Simulation summary

Within r2SCAN, carbon substituting for oxygen together with added hydrogen near the amorphous SiO₂/amorphous InGaZnO₄ interface (within non-crystalline InGaZnO₄, 2.2 Å from interface no. 2) (remark: one site in one model; one charge is only metastable; the passivant doesn't stay bonded at the defect; includes a wider rearrangement of the stack; an unsure charge correction; the same calculation in HSE06 missed its lab check) is found to have a defect level (+5/+4) above EV of a-InGaZnO₄ of 3.08 eV.